{"compound": "Th2Re2Si2C", "space_group": "C2/m", "method": "r2SCAN+SOC", "remark": "The undoped crystal's own electrons and holes change the coefficient by 10 μV/K or more up to 10²¹ per cm³ at 300 K, up to 10²¹ at 600 K and up to 10²¹ at 900 K, and the second set's often at heavier doping and lower temperature too. Those values, of which some even have their sign reversed, hang on the overlap, and on giving electrons and holes the same relaxation time. r2SCAN can close a real gap. HSE06 gives these bands no gap", "intrinsic carrier density at 300 K [per cm³]": 5e+20, "intrinsic carrier density at 600 K [per cm³]": 6.7e+20, "intrinsic carrier density at 900 K [per cm³]": 9e+20}
{"compound": "Hg3CdS4", "space_group": "I-42m", "system": "XPS Hg 4f7/2 signal", "method": "HSE06 hybrid DFT", "VBM-referenced binding energy (BE) [eV]": 97.90}
{"compound": "Mg2Ga2S5", "space_group": "P-3m1", "system": "electron transport", "method": "HSE06+SOC", "S (600 K, doping 1e+18 cm⁻³) [μV/K]": -412, "S (600 K, doping 1e+19 cm⁻³) [μV/K]": -222, "S (600 K, doping 1e+20 cm⁻³) [μV/K]": -82}
{"compound": "D023 Pd3In", "system": "T/K = 600", "method": "r2SCAN meta-GGA", "frequency ω at which the normalized cumulative κ_L reaches 50% [cm⁻¹]": 80, "frequency ω at which the normalized cumulative κ_L reaches 90% [cm⁻¹]": 149}
{"compound": "Cs2S2O8", "space_group": "P21/c", "method": "r2SCAN meta-GGA", "isochoric specific heat capacity (298 K) [J/(g K)]": 0.450}
{"compound": "Ba2SeS", "space_group": "I41/amd", "method": "r2SCAN and r2SCAN+rVV10", "static ε_r": 12.6}
{"compound": "BaSn2O2(OH)2", "space_group": "P21/m", "method": "r2SCAN and r2SCAN+rVV10", "static ε_r": 10.1}
{"compound": "PrPS4", "space_group": "I41/acd", "system": "at 600 K", "method": "r2SCAN meta-GGA", "lattice heat conductivity [W m⁻¹ K⁻¹]": 1.2, "κ_L (isotopically pure) [W m⁻¹ K⁻¹]": 1.2, "polycrystalline lattice thermal conductivity (100 nm grain size) [W m⁻¹ K⁻¹]": 0.87, "lattice component of thermal diffusivity [mm²/s]": 0.74, "isochoric volumetric heat capacity [MJ/(m³ K)]": 1.61, "C_v-weighted anharmonic phonon linewidth as % of frequency": 4.9}
{"compound": "Ti3Pt4Sb4", "space_group": "I-42m", "method": "r2SCAN meta-GGA", "position of the strongest infrared absorption band [cm⁻¹]": 239, "intensity of the strongest IR band [km/mol]": 790, "IR intensity summed over all modes [km/mol]": 2240, "wavenumber of the highest-lying longitudinal polar phonon [cm⁻¹]": 276}
{"compound": "LaYCu2O2S2", "space_group": "P4mm", "method": "r2SCAN meta-GGA", "isochoric specific heat capacity (298 K) [J/(g K)]": 0.393}
{"compound": "Sr3Cr(BO3)3", "space_group": "R-3", "method": "r2SCAN+U", "isochoric specific heat capacity (298 K) [J/(g K)]": 0.541}
{"compound": "α-tellurium dioxide", "space_group": "P41212", "method": "r2SCAN meta-GGA", "Fröhlich-model mass m* of valence-band holes [m₀]": 2.4, "Fröhlich-model mass m* of conduction electrons [m₀]": 1.1}